DFT results

| Formula | Space group | System | Method | Average outward relaxation of the first-neighbor shell around the defect [angstrom] | Largest displacement magnitude among host-lattice atoms [angstrom] |
|---|---|---|---|---|---|
| HfTi<sub>3</sub>N<sub>4</sub> | R-3m | neutral Ti vacancy (VTi) (site 2 of 2), 32-site supercell | r2SCAN | 0.085 | 0.086 |
| ZnAl<sub>6</sub> | R-3m | neutral Al vacancy (VAl) (site 2 of 3), 28-site supercell | PBE | -0.034 | 0.075 |
| Th2Ni17 | P63/mmc | neutral Ni vacancy (14-fold site), 38-atom cell | r2SCAN | -0.009 | 0.207 |
| gallium trifluoride | R-3c | neutral F vacancy (VF), 32-site supercell | PBEsol | 0.034 | 0.077 |
| TiSiO4 | F-43m | neutral O vacancy, 24-atom cell | PBE | -0.221 | 0.297 |
| NbW2MoSe8 | Pmm2 | neutral Mo-on-W antisite (site 1 of 2), 24-atom cell | PBE+D3(BJ) | -0.002 | 0.007 |
| NaTiO<sub>2</sub> | R3m | neutral Na vacancy (VNa), 28-site supercell | r2SCAN | 0.064 | 0.145 |
| Mo<sub>2</sub>S<sub>3</sub>Te | P3m1 | neutral Mo vacancy (VMo) (next to 3 S and 3 Te), 24-site supercell | rev-vdW-DF2 | -0.056 | 0.153 |
| Ge3Si | P3m1 | neutral Si-on-Ge antisite (site 3 of 6), 32-atom cell | PBEsol | -0.034 | 0.042 |
| Cu<sub>2</sub>InGaO<sub>4</sub> | C2/m | neutral In vacancy (VIn), 32-site supercell | r2SCAN | 0.168 | 0.229 |
| chromium oxybromide | Pmmn | neutral O vacancy (VO), 24-site supercell | rev-vdW-DF2 | -0.005 | 0.080 |
| ScAl<sub>2</sub>InO<sub>6</sub> | R3 | neutral Al vacancy (VAl) (site 2 of 2), 40-site supercell | r2SCAN | 0.205 | 0.407 |